Computed values

According to r2SCAN molecular dynamics, one impact of a neutral 15 eV He atom on clean W(100) surface (normal incidence, impact parameters 1.45 Å to top-layer W and 1.35 Å to W at depth 1.5 Å, slab at 0 K, depth measured from the topmost host atom, positive inward) (remark: one trajectory, not a mean) has an E$_{kin}$ of the projectile at 0.5 fs of 14.96 eV, an E$_{kin}$ of the projectile at 2.9 fs of 14.85 eV, an E$_{kin}$ of the projectile at 5.3 fs of 14.60 eV, an E$_{kin}$ of the projectile at 7.8 fs of 14.00 eV, an E$_{kin}$ of the projectile at 10.4 fs of 12.17 eV and an E$_{kin}$ of the projectile at 13.2 fs of 10.13 eV.
According to r2SCAN molecular dynamics, one impact of a neutral 15 eV Ar atom on clean Cu(111) surface (normally incident on a substrate at 0 K, aimed 0.1 Å off the outermost copper atom, along a line 0.10 Å from top-layer copper and 1.36 Å from copper 2.1 Å beneath the top, depths from the outermost substrate atom, negative on the vacuum side) (remark: one trajectory, not a mean) has an E$_{kin}$ of the projectile at 1.3 fs of 15.02 eV, an E$_{kin}$ of the projectile at 8.9 fs of 14.99 eV, an E$_{kin}$ of the projectile at 16.6 fs of 14.78 eV, an E$_{kin}$ of the projectile at 24.4 fs of 13.63 eV, an E$_{kin}$ of the projectile at 35.1 fs of 1.26 eV and an E$_{kin}$ of the projectile at 60.2 fs of 2.13 eV.
At the r2SCAN molecular dynamics level, one impact of a neutral 25 eV Ar atom on rearranged form of amorphous SiO2 with F (incident along the normal, on a line that passes 0.56 Å from F 1.4 Å below the top and 0.92 Å from Si 2.3 Å below the top, slab at 0 K, at the moment of the greatest force on the projectile) (remark: the total energy wasn't well conserved; one trajectory, not a mean; a learned potential made the glass) shows an E$_{kin}$ of the projectile of 12.70 eV.
According to r2SCAN molecular dynamics, one impact of a neutral 5 eV O atom on clean Ru(0001) surface (θ$_{i}$ = 0° from the normal, aim point 0.1 Å off the topmost Ru, impact parameter b = 0.10 Å (top Ru) and 1.48 Å (Ru, 2.0 Å deep), T$_{slab}$ = 0 K, at peak projectile force F$_{max}$) (remark: the total energy wasn't well conserved; one trajectory, not a mean) has an E$_{kin}$ of the projectile of 0.42 eV.
At the r2SCAN molecular dynamics level, one impact of a neutral 25 eV H atom on one-layer-thick 2D MoS$_{2}$ (incident along the normal, aimed at a point 0.1 Å from the highest Mo atom, on a line that passes 1.77 Å from S at the top and 1.80 Å from S at the top, slab at 0 K, depths below the host's highest atom, negative above it) (remark: one trajectory, not a mean) shows an E$_{kin}$ of the projectile at 5.2 fs of 0.45 eV, an E$_{kin}$ of the projectile at 6.3 fs of 22.41 eV, an E$_{kin}$ of the projectile at 7.3 fs of 23.87 eV, an E$_{kin}$ of the projectile at 8.2 fs of 24.05 eV, an E$_{kin}$ of the projectile at 10 fs of 24.03 eV and an E$_{kin}$ of the projectile at 11 fs of 24.01 eV.
At the r2SCAN molecular dynamics level, one impact of a neutral 25 eV Ar atom on free sheet of graphene (incidence ⊥ surface, two top-layer C atoms 1.10 and 1.11 Å off the incident axis, slab T = 0 K, depth from the top host atom (+ below, − above)) (remark: one trajectory, not a mean) shows an E$_{kin}$ of the projectile at 1.2 fs of 25.02 eV, an E$_{kin}$ of the projectile at 7.1 fs of 24.61 eV, an E$_{kin}$ of the projectile at 13.2 fs of 21.55 eV, an E$_{kin}$ of the projectile at 20.2 fs of 10.59 eV, an E$_{kin}$ of the projectile at 22 fs of 7.58 eV and an E$_{kin}$ of the projectile at 48.9 fs of 1.31 eV.
According to r2SCAN molecular dynamics, one impact of a neutral 25 eV Ar atom on Si(100)-(2×1), with one H on each dimer atom (incident along the normal, on a line that passes 1.92 Å from Si 1.2 Å below the top and 0.14 Å from Si 2.5 Å below the top, slab at 0 K, depths below the host's highest atom, negative above it) (remark: one trajectory, not a mean) has an E$_{kin}$ of the projectile at 1.2 fs of 25.02 eV, an E$_{kin}$ of the projectile at 7.1 fs of 24.97 eV, an E$_{kin}$ of the projectile at 13 fs of 24.82 eV, an E$_{kin}$ of the projectile at 19 fs of 24.19 eV, an E$_{kin}$ of the projectile at 25.1 fs of 21.94 eV and an E$_{kin}$ of the projectile at 31.7 fs of 16.28 eV.
According to r2SCAN molecular dynamics, one impact of a neutral 50 eV Ar atom on clean ($\bar{1}$11) surface of monoclinic HfO$_{2}$ (incident along the normal, aimed at a point 0.1 Å from the middle of the widest gap between the top atoms, on a line that passes 0.30 Å from O 2.0 Å below the top and 1.78 Å from Hf 1.5 Å below the top, slab at 0 K, depths below the host's highest atom, negative above it) (remark: one trajectory, not a mean) has an E$_{kin}$ of the projectile at 24.8 fs of 20.81 eV, an E$_{kin}$ of the projectile at 29.8 fs of 9.70 eV, an E$_{kin}$ of the projectile at 72.3 fs of 0.69 eV, an E$_{kin}$ of the projectile at 146.2 fs of 0.23 eV, an E$_{kin}$ of the projectile at 188.6 fs of 0.10 eV and an E$_{kin}$ of the projectile at 272.8 fs of 0.11 eV.
At the r2SCAN molecular dynamics level, one impact of a neutral 15 eV Ar atom on structurally reorganized variant of NH$_{2}$- and NH-bearing amorphous Si$_{3}$N$_{4}$ (incident along the normal, aimed at a point 0.1 Å from the highest Si atom, on a line that passes 0.60 Å from H 0.7 Å above the top and 0.66 Å from N at the top, slab at 0 K, at the moment of the greatest force on the projectile) (remark: the total energy wasn't well conserved; one trajectory, not a mean; a learned potential made the glass) shows an E$_{kin}$ of the projectile of 7.22 eV.
According to r2SCAN molecular dynamics, one impact of a neutral 4 eV Xe atom on bare Pt(111) (incident at 45° from the normal, on a line that passes 0.94 Å from Pt at the top and 1.90 Å from Pt at the top, slab at 0 K, depths below the host's highest atom, negative above it) (remark: the total energy wasn't well conserved; one trajectory, not a mean) has an E$_{kin}$ of the projectile at 137.1 fs of 2.49 eV, an E$_{kin}$ of the projectile at 173.1 fs of 2.39 eV, an E$_{kin}$ of the projectile at 245.1 fs of 2.66 eV, an E$_{kin}$ of the projectile at 311.1 fs of 2.73 eV, an E$_{kin}$ of the projectile at 347.1 fs of 2.71 eV and an E$_{kin}$ of the projectile at 419.1 fs of 2.65 eV.
According to r2SCAN molecular dynamics, one impact of a neutral 35 eV Ar atom on clean Mo(110) surface (normal incidence, impact parameters 0.87 Å to top-layer Mo and 0.84 Å to Mo at depth 2.1 Å, slab at 0 K, depth measured from the topmost host atom, positive inward) (remark: one trajectory, not a mean) has an E$_{kin}$ of the projectile at 29.3 fs of 10.96 eV, an E$_{kin}$ of the projectile at 38.1 fs of 8.70 eV, an E$_{kin}$ of the projectile at 59.6 fs of 9.57 eV, an E$_{kin}$ of the projectile at 69 fs of 10.13 eV, an E$_{kin}$ of the projectile at 78.2 fs of 10.30 eV and an E$_{kin}$ of the projectile at 96.6 fs of 10.33 eV.